At the DFT (PBEsol) level, Li₂NaCs₂Br₅ (space group P1, triclinic) (ε_[100] = +1.5%, uniaxial) (remark: doubtful: the cell's symmetry or starting geometry may have kept it from a lower structure) shows a hole eff. mass (directional harmonic avg.) of 1.772 m0, an energy relative to the unstrained structure of 0.308 meV atom⁻¹ and a uniaxial tensile stress (negative in compression) of 0.208 GPa.
According to MN15-L, Kr (space group Fm-3m) (remark: doubtful) has a hole eff. mass (directional harmonic avg.) of 2.715 m0.
According to optB88-vdW, C₂H₆Br₅SeTa (space group Cmc2₁, orthorhombic) has a hole eff. mass (directional harmonic avg.) of 2.289 m0.
According to LDA (VWN), Bi₂SrS₄ (space group R3̄m, rhombohedral) has a hole eff. mass (directional harmonic avg.) of 0.910 m0.
At the DFT (PBEsol) level, BaRhO6I (space group P312) (at 15 GPa) (remark: doubtful: two programs disagree under PBEsol) shows a hole eff. mass (directional harmonic avg.) of 2.196 m0.
According to WC, cesium hydride (CsH) (space group Pm3̄m, cubic) (biaxially strained by +3% in the (111) plane, cell otherwise fixed) has a hole eff. mass (directional harmonic avg.) of 0.439 m0.
According to DFT (PBEsol), LaYNa₂O₄ (space group P2/m, monoclinic) has a hole eff. mass (directional harmonic avg.) of 1.310 m0, a Voigt–Reuss–Hill shear modulus of 44.47 GPa, a polycrystalline Young's modulus (Hill) of 112.1 GPa, an isotropic Poisson ratio (VRH) of 0.260 and an aggregate compressional wave velocity VP of 5.379 km s⁻¹.
At the r2SCAN+rVV10 level, PbSnLa₄O₁₀ (space group P2/m, monoclinic) (ε_[010] = +1.5%, uniaxial) shows a hole eff. mass (directional harmonic avg.) of 1.852 m0, an energy relative to the unstrained structure of 2.190 meV atom⁻¹ and a uniaxial tensile stress (negative in compression) of 3.400 GPa.
At the WC level, Mg2Cd2Se3Te (space group C2) shows a hole eff. mass (directional harmonic avg.) of 0.343 m0.
According to OFR2, C₇H₇ClO₄ (space group P1̄, triclinic) (1 GPa) (remark: doubtful) has a hole eff. mass (directional harmonic avg.) of 4.117 m0.
At the MVS level, GaIn₃P₂Sb₂ (space group Amm2, orthorhombic) shows a hole eff. mass (directional harmonic avg.) of 0.181 m0.
At the TASK level, urea (CH₄N₂O) (space group P4̄2₁m, tetragonal) (2 GPa) shows a hole eff. mass (directional harmonic avg.) of 5.517 m0.
According to DFT (PBEsol), Al2PSb (space group I-42d) (-2.4% uniaxial strain along [100], other dimensions held) has a hole eff. mass (directional harmonic avg.) of 0.285 m0, an energy relative to the unstrained structure of 4.627 meV atom⁻¹ and a uniaxial tensile stress (negative in compression) of -2.486 GPa.
According to r2SCAN meta-GGA, KMgBiI6 (space group P312) (+1% biaxial strain in the (0001) plane) (remark: doubtful) has a hole eff. mass (directional harmonic avg.) of 2.228 m0.
At the HSE06 hybrid DFT level, higher manganese silicide Mn₄Si₇ (ε_[001] = +1.6%, uniaxial) (remark: doubtful) shows a hole eff. mass (directional harmonic avg.) of 1.840 m0.
At the r2SCAN meta-GGA level, bismuth dioxide (BiO₂) (space group C2/c, monoclinic) (+1.5% equibiaxial strain in (100)) shows a hole eff. mass (directional harmonic avg.) of 2.031 m0, an energy relative to the unstrained structure of 3.113 meV atom⁻¹ and an average in-plane stress (σxx + σyy)/2 (tensile > 0) of 2.637 GPa.
According to PBEsol+D3, CdMgRb₂F₆ (space group Fm3̄m, cubic) (+1% equibiaxial strain in (001)) (remark: doubtful) has a hole eff. mass (directional harmonic avg.) of 2.586 m0.
At the TASK level, C6H13ClN2 (space group Cmc21) (at 3 GPa) (remark: doubtful) shows a hole eff. mass (directional harmonic avg.) of 5.827 m0.
At the DFT-LDA level, C₃₄H₂₂S₄ (space group C2/m, monoclinic) (0.5 GPa) shows a hole eff. mass (directional harmonic avg.) of 1.171 m0.
At the r2SCAN meta-GGA level, CuAlTe2 (space group I-42d) shows a hole eff. mass (directional harmonic avg.) of 0.325 m0.
According to TM, cadmium aluminate (CdAl₂O₄) (space group P4̄2m, tetragonal) (remark: doubtful) has a hole eff. mass (directional harmonic avg.) of 3.654 m0.
At the r2SCAN meta-GGA level, Ba2Al2O5 (space group P4/mmm) (remark: doubtful) shows a hole eff. mass (directional harmonic avg.) of 1.038 m0.
At the TASK level, ScAuO₂ (space group R3̄m, rhombohedral) shows a hole eff. mass (directional harmonic avg.) of 0.447 m0.
According to DFT-LDA, C2N2S (space group Pbca) has a hole eff. mass (directional harmonic avg.) of 2.555 m0.